When N on O's site next to interstitial H in MgO in Fm-3m (charge +1, spin 1/2, about Cs symmetry, nucleus: H with 1 N at 1.02 Å and 3 Mg at 1.89 to 1.94 Å, part of the defect, 1.02 Å from the atom with the most spin) is calculated with PBEsol on HSE06 geometries, the ¹H Fermi contact coupling is -27.2 MHz, the T(¹H) (A∥ = A$_{iso}$ + 2T) is 17.5 MHz and the Voronoi spin population of the atom is 0.033 electrons.

We ran r2SCAN on HSE06 geometries on Mg on C's site next to interstitial H in C in Fd-3m (charge +1, spin 1, about C3v symmetry, nucleus: H with 1 C at 1.01 Å and 1 Mg at 1.58 Å, part of the defect, 2.22 Å from the atom with the most spin) and found that its ¹H Fermi contact coupling is 1.77 MHz, its T(¹H) (A∥ = A$_{iso}$ + 2T) is -0.06 MHz and its Voronoi spin population of the atom is 0.038 electrons.

We ran r2SCAN on HSE06 geometries on Nb on Zr's site next to interstitial H in monoclinic ZrO2 in P21/c (charge +1, spin 1/2, about C1 symmetry, nucleus: H with 1 O at 0.98 Å and 1 Nb at 2.34 Å, part of the defect, 2.34 Å from the atom with the most spin) and found that its ¹H Fermi contact coupling is 17.5 MHz, its T(¹H) (A∥ = A$_{iso}$ + 2T) is 5.16 MHz and its Voronoi spin population of the atom is 0.017 electrons.